Calculated properties

| Formula | Symmetry | Functional | Result |
|---|---|---|---|
| Ag$_5$Cl$_{12}$Mn$_2$ | C2/m | r2SCAN+U | average atomic basin volume of silver from Bader analysis 19.1 Å³; average atomic basin volume of manganese from Bader analysis 11.1 Å³; average atomic basin volume of chlorine from Bader analysis 27.7 Å³ |
| IrS$_2$ (iridium disulphide) | P$\bar{1}$ | r2SCAN+rVV10 | average atomic basin volume of iridium from Bader analysis 15.0 Å³; average atomic basin volume of sulfur from Bader analysis 19.1 Å³ |
| Hf$_6$In$_2$Zn | P$\bar{6}$2m | r2SCAN | average atomic basin volume of hafnium from Bader analysis 19.3 Å³; average atomic basin volume of zinc from Bader analysis 21.2 Å³; average atomic basin volume of indium from Bader analysis 27.0 Å³ |
| Y6Zn5Sn | Cmmm | r2SCAN | average atomic basin volume of yttrium from Bader analysis 17.7 Å³; average atomic basin volume of zinc from Bader analysis 27.4 Å³; average atomic basin volume of tin from Bader analysis 36.9 Å³ |
| GeIn$_3$Pt$_2$Sc$_2$ | Cm | r2SCAN | average atomic basin volume of scandium from Bader analysis 12.4 Å³; average atomic basin volume of platinum from Bader analysis 25.4 Å³; average atomic basin volume of indium from Bader analysis 21.3 Å³; average atomic basin volume of germanium from Bader analysis 18.0 Å³ |
| Cu$_2$S$_4$TiTl$_2$ | P4$_2$/mcm | r2SCAN | average atomic basin volume of thallium from Bader analysis 29.0 Å³; average atomic basin volume of copper from Bader analysis 13.6 Å³; average atomic basin volume of titanium from Bader analysis 9.4 Å³; average atomic basin volume of sulfur from Bader analysis 26.3 Å³ |
| Ga$_9$La$_2$Pd$_3$ | C2/c | r2SCAN | average atomic basin volume of lanthanum from Bader analysis 21.6 Å³; average atomic basin volume of palladium from Bader analysis 19.9 Å³; average atomic basin volume of gallium from Bader analysis 16.8 Å³ |
| Ca$_2$LaRh$_2$ | Immm | r2SCAN | average atomic basin volume of calcium from Bader analysis 15.4 Å³; average atomic basin volume of lanthanum from Bader analysis 25.4 Å³; average atomic basin volume of rhodium from Bader analysis 33.9 Å³ |
| Ba$_2$BiTe$_4$ | C2/m | r2SCAN+rVV10 | average atomic basin volume of barium from Bader analysis 28.9 Å³; average atomic basin volume of bismuth from Bader analysis 27.1 Å³; average atomic basin volume of tellurium from Bader analysis 43.6 Å³ |
| NiTiZn | Cmcm | r2SCAN | average atomic basin volume of titanium from Bader analysis 10.2 Å³; average atomic basin volume of nickel from Bader analysis 16.1 Å³; average atomic basin volume of zinc from Bader analysis 13.8 Å³ |
| Ca2YGa4 | Immm | r2SCAN | average atomic basin volume of calcium from Bader analysis 15.8 Å³; average atomic basin volume of yttrium from Bader analysis 17.7 Å³; average atomic basin volume of gallium from Bader analysis 29.3 Å³ |
| Ru₂NdB₂ | Fddd | r2SCAN | average atomic basin volume of neodymium from Bader analysis 18.9 Å³; average atomic basin volume of ruthenium from Bader analysis 17.6 Å³; average atomic basin volume of boron from Bader analysis 10.0 Å³ |